LDA predicts that monoclinic TiRu3O8 (space group C2/m) (-3% uniaxial strain along [001]) has a volume per atom of 10 A^3/atom.
r2SCAN gives tetragonal AuLi2AsO4 (space group P-42m) (remark: doubtful: it includes the strain energy of another functional's geometry) a formation enthalpy of -1.4 eV atom⁻¹.